Computed values

PBEsol ΔSCF on r²SCAN+rVV10 geometries gives a surface Ti atom (bonded to 5 O, and to O of the adsorbate; 2.6 Å below the adsorbate-free surface's top heavy atom) beside intact adsorbed MeOH on chlorinated rutile TiO2(110), with 2.6 terminal Cl and 2.6 bridging Cl per nm² (surface coverage 0.87 nm⁻²) (remark: its lab check passed, but had no case like this; the substrate's Ti line converged slowly; less sure, as electrons probably drifted into a level that the hole pulls down; less sure for a transition metal in a compound) a ΔBE(Ti 2p3/2) vs. the substrate peak of 0.11 eV.